First-principles data

Rh [Fm-3m, no. 225], uniaxial strain ⊥ (111), zero transverse strain; r2SCAN meta-GGA (remark: run without spin, though a magnetic state lies lower at the highest stress; past the first instability in r2SCAN); strain energy at 12% tensile strain: 233.6 meV atom⁻¹; strain energy at 15% tensile strain: 333.0 meV atom⁻¹; strain energy at 18% tensile strain: 437.4 meV atom⁻¹; strain energy at 21% tensile strain: 543.8 meV atom⁻¹; strain energy at 24% tensile strain: 649.7 meV atom⁻¹; strain energy at 27% tensile strain: 753.3 meV atom⁻¹
GaN [P63mc], wurtzite structure, in shear on (10-10) along [-12-10], other stresses relaxed; r2SCAN meta-GGA; elastic strain energy per atom at a shear strain of 1.4%: 0.8 meV atom⁻¹; elastic strain energy per atom at a shear strain of 3.5%: 4.9 meV atom⁻¹; elastic strain energy per atom at a shear strain of 7%: 19.6 meV atom⁻¹; elastic strain energy per atom at a shear strain of 10.5%: 43.7 meV atom⁻¹; elastic strain energy per atom at a shear strain of 14%: 76.0 meV atom⁻¹; elastic strain energy per atom at a shear strain of 17.5%: 115.7 meV atom⁻¹
MoSi2 [I4/mmm], C11b structure, in uniaxial strain normal to (001), lateral lattice held; r2SCAN meta-GGA (remark: past the first instability in r2SCAN); strain energy at 12% tensile strain: 222.2 meV atom⁻¹; strain energy at 15% tensile strain: 314.1 meV atom⁻¹; strain energy at 18% tensile strain: 409.0 meV atom⁻¹; strain energy at 21% tensile strain: 502.3 meV atom⁻¹
AlN [P6$_{3}$mc, no. 186], ordered Sn-for-Al substitution (1 per 8 Al sites), wurtzite-type, uncharged Al$_{7}$SnN$_{8}$ cell in space group P3m1, [0001] tensile loading with all other stresses relaxed to zero; r2SCAN meta-GGA (remark: run without spin, though a magnetic state lies lower at the highest stress); strain energy at 11.9% tensile strain: 136.9 meV atom⁻¹; strain energy at 12.5% tensile strain: 149.5 meV atom⁻¹
Si [Fd-3m, no. 227], ordered Be-for-Si substitution (1 per 16 Si sites), cell formula Si$_{15}$Be, SG F-43m, charge 0, shear plane (111), shear direction [11-2], other σ$_{ij}$ = 0; r2SCAN meta-GGA; elastic strain energy per atom at a shear strain of 42%: 321.4 meV atom⁻¹
Ga2O3 [C2/m], β-gallia-type structure, axes b < c < a, β = 104°, in shear on (100) along [010], other stresses relaxed; r2SCAN meta-GGA (remark: past the first instability in r2SCAN); elastic strain energy per atom at a shear strain of 15.8%: 81.2 meV atom⁻¹
Ir [Fm-3m, no. 225], (001)[100] shear loading, all other σ$_{ij}$ = 0; r2SCAN meta-GGA (remark: past the first instability in r2SCAN); elastic strain energy per atom at a shear strain of 12.2%: 162.7 meV atom⁻¹; elastic strain energy per atom at a shear strain of 14%: 202.4 meV atom⁻¹; elastic strain energy per atom at a shear strain of 15.8%: 241.3 meV atom⁻¹; elastic strain energy per atom at a shear strain of 17.5%: 278.0 meV atom⁻¹
GaAs [F-43m], ordered alloy with Zn on 1 of 8 Ga sites, neutral Ga7ZnAs8 cell of symmetry F-43m, in shear on (111) along [11-2], other stresses relaxed; r2SCAN meta-GGA; elastic strain energy per atom at a shear strain of 1.4%: 0.4 meV atom⁻¹; elastic strain energy per atom at a shear strain of 3.5%: 2.5 meV atom⁻¹; elastic strain energy per atom at a shear strain of 7%: 9.8 meV atom⁻¹; elastic strain energy per atom at a shear strain of 10.5%: 21.8 meV atom⁻¹; elastic strain energy per atom at a shear strain of 14%: 38.0 meV atom⁻¹; elastic strain energy per atom at a shear strain of 17.5%: 58.1 meV atom⁻¹
BN [F-43m, no. 216], under uniaxial tension along [111], all other stress components relaxed; r2SCAN meta-GGA; strain energy at 1% tensile strain: 1.8 meV atom⁻¹; strain energy at 2.5% tensile strain: 10.7 meV atom⁻¹; strain energy at 5% tensile strain: 39.9 meV atom⁻¹; strain energy at 7.5% tensile strain: 82.7 meV atom⁻¹; strain energy at 8.8% tensile strain: 107.3 meV atom⁻¹; strain energy at 9.5% tensile strain: 123.2 meV atom⁻¹
NbN [Fm-3m, no. 225], (001)[110] shear loading, all other σ$_{ij}$ = 0; r2SCAN meta-GGA (remark: in r2SCAN the structure is unstable, or nearly so, even before it's strained); elastic strain energy per atom at a shear strain of 1.4%: 0.4 meV atom⁻¹; elastic strain energy per atom at a shear strain of 3.5%: 2.8 meV atom⁻¹; elastic strain energy per atom at a shear strain of 7%: 12.2 meV atom⁻¹; elastic strain energy per atom at a shear strain of 10.5%: 28.4 meV atom⁻¹; elastic strain energy per atom at a shear strain of 14%: 49.7 meV atom⁻¹; elastic strain energy per atom at a shear strain of 15.8%: 61.2 meV atom⁻¹
MoP [P-6m2, no. 187], WC-type phase, stretched in the [10-10] direction under uniaxial stress conditions; r2SCAN meta-GGA; strain energy at 15% tensile strain: 231.5 meV atom⁻¹; strain energy at 17.5% tensile strain: 298.4 meV atom⁻¹; strain energy at 18.4% tensile strain: 324.3 meV atom⁻¹; strain energy at 20% tensile strain: 366.2 meV atom⁻¹; strain energy at 22.5% tensile strain: 429.8 meV atom⁻¹
TaAl$_{3}$ [I4/mmm, no. 139], D022 structure, in shear on (010) along [100], other stresses relaxed; r2SCAN meta-GGA; elastic strain energy per atom at a shear strain of 21%: 279.2 meV atom⁻¹; elastic strain energy per atom at a shear strain of 24.5%: 362.9 meV atom⁻¹; elastic strain energy per atom at a shear strain of 28%: 447.5 meV atom⁻¹; elastic strain energy per atom at a shear strain of 31.5%: 528.2 meV atom⁻¹
InP [F-43m, no. 216], uniaxial strain ⊥ (110), zero transverse strain; r2SCAN meta-GGA; strain energy at 1.2% tensile strain: 1.4 meV atom⁻¹; strain energy at 3% tensile strain: 8.5 meV atom⁻¹; strain energy at 6% tensile strain: 32.2 meV atom⁻¹; strain energy at 9% tensile strain: 68.6 meV atom⁻¹; strain energy at 12% tensile strain: 115.2 meV atom⁻¹; strain energy at 15% tensile strain: 169.5 meV atom⁻¹
Ta [Im-3m, no. 229], (123)[11-1] shear loading, all other σ$_{ij}$ = 0; r2SCAN meta-GGA; elastic strain energy per atom at a shear strain of 1.4%: 0.6 meV atom⁻¹; elastic strain energy per atom at a shear strain of 3.5%: 4.0 meV atom⁻¹; elastic strain energy per atom at a shear strain of 7%: 16.3 meV atom⁻¹; elastic strain energy per atom at a shear strain of 8.8%: 24.9 meV atom⁻¹; elastic strain energy per atom at a shear strain of 9.6%: 29.7 meV atom⁻¹; elastic strain energy per atom at a shear strain of 10.5%: 34.4 meV atom⁻¹
Si3N4 [P63/m], β-Si3N4-type structure, in tension along [10-10], other stresses relaxed; r2SCAN meta-GGA; strain energy at 22.5% tensile strain: 510.0 meV atom⁻¹
SiO$_{2}$ [P3$_{1}$21, no. 152], alpha-quartz form, loaded perpendicular to (0001), transverse cell dimensions held constant; r2SCAN meta-GGA; strain energy at 1.2% tensile strain: 0.6 meV atom⁻¹; strain energy at 3% tensile strain: 3.6 meV atom⁻¹; strain energy at 6% tensile strain: 14.2 meV atom⁻¹; strain energy at 9% tensile strain: 31.2 meV atom⁻¹; strain energy at 12% tensile strain: 57.0 meV atom⁻¹; strain energy at 13.5% tensile strain: 75.4 meV atom⁻¹